{"compound": "Ta2CoAl3", "space_group": "R-3m", "method": "SevenNet-l3i5 (machine-learned potential)", "B_0 [GPa]": 169}
{"compound": "Ca2ScC3", "space_group": "Immm", "method": "DFT-r2SCAN", "theoretical density [g cm⁻³]": 2.652, "mean nearest-neighbour distance [Å]": 2.049, "unit-cell parameter a [Å]": 4.357, "length of lattice vector b [Å]": 4.719, "lattice parameter c [Å]": 9.815, "C-site bond length averaged over the 6 nearest neighbours [Å]": 2.414}
{"compound": "Al3NPSb", "space_group": "Cm", "method": "optB88-vdW", "mean density of states in a window of roughly ±0.4 eV centred on E_F [states/eV per atom]": 0.136}
{"compound": "CaMg2Cd3", "space_group": "P4/mmm", "method": "DFT-PBEsol", "mean density of states in a window of roughly ±0.2 eV centred on E_F [states/eV per atom]": 0.358}
{"compound": "SrThF6", "space_group": "Fm-3m", "method": "DFT-PBEsol", "isotropic shear modulus μ (Hill approximation) [GPa]": 16.66, "VRH Young's modulus [GPa]": 44.66, "elastic stiffness constant C11 [GPa]": 123.8, "elastic stiffness constant C12 [GPa]": 8.04, "elastic stiffness constant C44 [GPa]": 4.66}
{"compound": "Ta2WVP4", "space_group": "P-6m2", "method": "rSCAN", "mean density of states in a window of roughly ±0.2 eV centred on E_F [states/eV per atom]": 0.354}
{"compound": "TiCu3", "space_group": "I4/mmm", "system": "at the lattice parameters of TiAl3", "method": "DFT (LDA)", "magnetic moment [Bohr magnetons per atom]": 0.02}
{"compound": "W3MoC2Si2", "space_group": "P3m1", "method": "DFT-HSE06", "mean density of states in a window of roughly ±0.2 eV centred on E_F [states/eV per atom]": 0.413}
{"compound": "LiGaS2", "space_group": "P-4m2", "method": "PET-MAD-S 1.6+D3(BJ) (machine-learned potential)", "formation energy from the elements [eV per atom]": -1.26}
{"compound": "MgGeAs2O8", "space_group": "C2/m", "method": "RPA@r2SCAN", "formation energy from the elements [eV per atom]": -1.83}
{"compound": "GaPOS3", "space_group": "P1", "method": "DFT (LDA)", "remark": "doubtful", "directionally averaged hole effective mass (harmonic mean) [m0]": 1.014}
{"compound": "Sr2CaBN3", "space_group": "P4/mmm", "method": "r2SCANh", "calculated minimum direct band gap [eV]": 1.794}
{"compound": "Ba4Sn2SeS7", "space_group": "P1", "method": "DFT-HSE06", "remark": "doubtful: the cells may differ in a second way, such as a distortion that only some of them made, so their differences needn't come from the stated change", "calculated minimum direct band gap [eV]": 3.117}
{"compound": "Hf2N2S", "space_group": "P6_3/mmc", "method": "DFT (LDA)", "directionally averaged hole effective mass (harmonic mean) [m0]": 0.424}
{"compound": "BeAl2Te3Se", "space_group": "P1", "system": "under uniaxial strain of -1.5% in the [100] direction", "method": "GLLB-SC", "calculated bandgap [eV]": 2.95}
{"compound": "RbIn4I5", "space_group": "I4/m", "method": "DFT-HSE06", "calculated bandgap [eV]": 2.34}
{"compound": "ScInS3", "space_group": "P21/m", "method": "DFT-r2SCAN", "frequency of the lowest Γ-point optical mode (negative values denote imaginary frequencies) [cm⁻¹]": 13.75, "average ε_∞": 6.265, "static refractive index n(0) averaged over directions": 2.503}
{"compound": "LaLi4In", "space_group": "Cmmm", "method": "HSE03", "calculated bandgap [eV]": 0.00}
{"compound": "Zr2RuPd", "space_group": "Fm-3m", "method": "PET-OMAD-S (machine-learned potential)", "isotropic shear modulus μ (Hill approximation) [GPa]": 29.66, "VRH Young's modulus [GPa]": 83.87, "elastic stiffness constant C11 [GPa]": 185.5, "elastic stiffness constant C12 [GPa]": 150.0, "elastic stiffness constant C44 [GPa]": 41.81, "isotropic Poisson ratio (VRH)": 0.414}
{"compound": "ZrTeHBr", "space_group": "R3m", "method": "HSE06+D3", "calculated bandgap [eV]": 2.08}
{"compound": "B3P2Sb", "space_group": "P3m1", "system": "-0.5% equibiaxial strain in (0001)", "method": "DFT-r2SCAN", "E_strained − E_unstrained [meV per atom]": 0.848, "average in-plane normal stress (+ tensile, − compressive) [GPa]": -1.856}
{"compound": "Au3Co2NiO6", "space_group": "C2/m", "method": "HISS", "remark": "not the ground state", "magnetic moment [Bohr magnetons per atom]": 0.08}
{"compound": "TiRhCuPb", "space_group": "F-43m", "method": "DFT-PBEsol", "atomic volume [Å^3/atom]": 15.8}
{"compound": "CsMgSbBr6", "space_group": "P312", "system": "under 6 GPa", "method": "r2SCAN+D3(BJ)", "atomic volume [Å^3/atom]": 30.2}